With DFT-r2SCAN, we obtain for the (001) surface of TaNiGe (space group Pnma) (14.2 Å film) a surface energy of 2.60 J/m².

Calculations on a (010)-oriented orthorhombic PbClBr surface (space group Pnma, No. 62) (9.1 Å film) with HISS (remark: doubtful: it includes the strain energy of another functional's geometry) yield a surface energy of 0.09 J/m².

Calculations on a (10-11)-oriented rhombohedral ZnCu6 surface (space group R-3, No. 148) (8.5 Å film) with SevenNet-0 (machine-learned potential) yield a surface energy of 1.56 J/m².

Calculations on orthorhombic In2AuPt2La3Mg (space group Amm2, No. 38) with DFT-PBEsol yield a bulk modulus B of 86 GPa.

With optPBE-vdW, we obtain for a neutral La vacancy (20-fold site) in La3Pt7Ag2 (space group C2/m) (36-atom cell) an electronic DOS in a window of about ±0.4 eV centered on the Fermi energy of 0.554 states/eV per atom.

With DFT-r2SCAN, we obtain for a (010)-oriented orthorhombic MoWGe4 surface (space group Cmmm, No. 65) (4.1 Å film) an electronic DOS in a window of about ±0.2 eV centered on the Fermi energy of 1.080 states/eV per atom.

Calculations on a neutral xenon interstitial defect in cubic Yb4As3 (space group I-43d, No. 220) (28-atom cell) with DFT-r2SCAN yield an electronic DOS in a window of about ±0.4 eV centered on the Fermi energy of 0.350 states/eV per atom.

With DFT-HSE06, we obtain for a neutral nitrogen interstitial defect in tetragonal Pt3IrCa2Si4 (space group P-4m2, No. 115) (30-atom cell, from the pure elements) (remark: doubtful: it includes the strain energy of another functional's geometry) an E_f of 1.19 eV.